Crystal, Case, Functional, Remark, Isotropic ¹¹⁵In hyperfine coupling [MHz], Principal ¹¹⁵In hyperfine value (smallest in size) [MHz], Principal ¹¹⁵In hyperfine value (middle in size) [MHz], Principal ¹¹⁵In hyperfine value (largest in size) [MHz]
amorphous InGaZnO4 of low density (5.24 g/cm³), "In atom (neighbours O at 2.11, 2.11, 2.12, 2.24 and 2.39 Å; nearest metal Ga at 2.87 Å; 4.89 Å from the defect) at an O vacancy holding one H (charge 0; as H on metal; the missing O was bonded to 1 In, 1 Ga and 1 Zn; nearest metals In at 1.5 Å, Ga at 1.8 Å, Zn at 2.2 Å, Zn at 3.4 Å and Zn at 3.5 Å)", LAK on r2SCAN geometries, not checked against measurements; a learned potential made the glass; the isotropic part lacks core polarization; this form is never the stable one in HSE06, 168, 164, 165, 174